compound & system & theory & remark & result \\
\hline
the reaction HI* → H* + I* on Ru(0001) precovered with 1.9 chd per nm² & 1.59 nm² cell, chd: 1,3-cyclohexadiene & rev-vdW-DF2 & this method missed its lab check on clean surfaces' barriers; the saddle is mainly another motion than the bond's breaking; the top lies below the separated reactants or products & activation energy from the adsorbed reactant -0.04 eV; reverse barrier height, E$_{b}$,rev, from products at infinite separation on the surface 2.29 eV \\
detachment of CH$_{2}$CHCHCH$_{2}$ from surface-bound Rh(CH$_{2}$CHCHCH$_{2}$), with both CH$_{2}$CHCHCH$_{2}$ and Rh staying adsorbed, on Rh(100) & - & RPBE//rev-vdW-DF2 & - & activation energy from the adsorbed reactant 0.46 eV \\
dissociation of adsorbed SiHCl$_{3}$ into adsorbed SiHCl$_{2}$ and adsorbed Cl on the Si-terminated (111) surface of CoSi$_{2}$ precovered with 4.0 cyclopentadienyl (Cp) per nm² & 1.49 nm² cell & rev-vdW-DF2 & this method missed its lab check on clean surfaces' barriers; the layer has a lower arrangement that the search missed; the barrier may be too low, as DFT didn't follow the whole path & activation energy from the adsorbed reactant 1.84 eV; apparent activation barrier, referenced to the gas-phase reactant 1.40 eV \\
formation of Mo(CH$_{3}$NCH$_{2}$)(N(CH$_{3}$)$_{2}$)3* and H* from Mo(N(CH$_{3}$)$_{2}$)4* on the (110) surface of Mo with Al preadsorbed at an areal density of 14.3 nm⁻² & 1.75 nm² cell & RPBE//rev-vdW-DF2 & the barrier may be too high, as the path starts above the reactants' lowest state & activation energy from the adsorbed reactant 1.31 eV; apparent activation barrier, referenced to the gas-phase reactant 1.12 eV \\
reaction Ni(acac)2* → Ni(CH3C(O)CC(CH3)O)(acac)* + H* on Al/Ni-terminated NiAl(110) precovered with 3.0 C2H5 per nm² & 1.64 nm² cell, acac: acetylacetonate & RPBE//rev-vdW-DF2 & the reactant is unbound in this method, so this means little & activation energy from the adsorbed reactant 2.61 eV \\
reaction MoH2Cp2* → MoHCp2* + H* on Mo/Si-terminated tetragonal MoSi2(110) & - & r2SCAN+rVV10//rev-vdW-DF2 & the same calculation in rev-vdW-DF2 missed its lab check & activation energy from the adsorbed reactant 0.37 eV; apparent activation barrier, referenced to the gas-phase reactant -2.47 eV \\
SiH$_{3}$F* → SiH$_{3}$* + F* elementary reaction on Si-terminated ZrSi$_{2}$ ((021) facet, axes c < a < b) & - & rev-vdW-DF2 & this method missed its lab check; DFT didn't follow the whole path & activation energy from the adsorbed reactant 0.48 eV; apparent activation barrier, referenced to the gas-phase reactant -0.01 eV \\
CH$_{3}$CH$_{2}$I* → CH$_{3}$CHI* + H* on Ir(111) precovered with 7.8 Cl/nm² & 1.03 nm² cell & RPBE//rev-vdW-DF2 & the barrier may be too high, as the path starts above the reactants' lowest state; the layer rearranges into a higher form than its reference, and a lower one may exist; the search may have missed a lower arrangement of the layer; the reactant is unbound in this method, so this means little & activation energy from the adsorbed reactant 2.05 eV \\
reaction Ru(dmbd)(CO)3* → Ru(dmbd)(CO)2* + CO* on Al-terminated RuAl(100) precovered with 1.2 dmbd per nm² & 1.61 nm² cell, dmbd: 2,3-dimethylbutadiene & RPBE//rev-vdW-DF2 & the barrier may be far too high, as the path may not begin at the reactant's lowest pose; the saddle has no imaginary mode on a rigid slab; the reactant is unbound in this method, so this means little & activation energy from the adsorbed reactant 1.60 eV \\
reaction Ni(iPr-dad)2* → Ni(iPr-dad)* + iPr-dad* on Ni/Si-terminated NiSi(010) (axes b < a < c) & iPr-dad: 1,4-diisopropyl-1,4-diazabutadiene & RPBE//rev-vdW-DF2 & the surface itself rearranges; the barrier may be far too high, as the path may not begin at the reactant's lowest pose; may include a sideways shift of the top layer, which this method favours; the saddle is mainly another motion than the bond's breaking & activation energy from the adsorbed reactant 0.66 eV \\
the reaction Al(CH3CH(CH2)CH3)(iPr-amd)* → Al(iPr-amd)* + CH3CH(CH2)CH3* on Al/Cu-terminated θ-CuAl2(101) & iPr-amd: N,N'-diisopropylacetamidinate & RPBE//rev-vdW-DF2 & - & activation energy from the adsorbed reactant 0.40 eV \\
CH$_{3}$CH$_{2}$CH$_{2}$C(a) → CH$_{3}$CH$_{2}$CHC(a) + H(a) on the Al-terminated (10-11) face of Ni$_{2}$Al$_{3}$ & - & RPBE//rev-vdW-DF2 & - & activation energy from the adsorbed reactant 1.20 eV \\
the reaction SiH2I2* → SiH2I* + I* on Si-terminated Mo5Si3(110) & - & optB88-vdW//rev-vdW-DF2 & the same calculation in rev-vdW-DF2 missed its lab check; the barrier may be too low, as DFT didn't follow the whole path; it probably has a faster way to split & activation energy from the adsorbed reactant 0.46 eV; apparent activation barrier, referenced to the gas-phase reactant -1.53 eV \\
the reaction Hf(NH2)Br2* → Hf(HBr)(NH)Br* on Hf/N-terminated HfN(100) & - & rev-vdW-DF2 & this method missed its lab check; the path's real top is probably higher; probably too high; only an estimate, as no saddle converged & activation energy from the adsorbed reactant 2.29 eV \\
H–O bond cleavage in adsorbed OH, leaving H* and O*, on Ti$_{5}$Si$_{3}$(0001) with mixed Si/Ti termination & - & optB88-vdW//rev-vdW-DF2 & the same calculation in rev-vdW-DF2 missed its lab check; the program warned about an electronic state & activation energy from the adsorbed reactant 0.55 eV \\
reaction Al(N(CH3)2)Cl* → Al(N(CH3)2)* + Cl* on Al/Cu-terminated η2-CuAl(001) (axes b < c < a) & - & optB88-vdW//rev-vdW-DF2 & the same calculation in rev-vdW-DF2 missed its lab check & activation energy from the adsorbed reactant 0.66 eV \\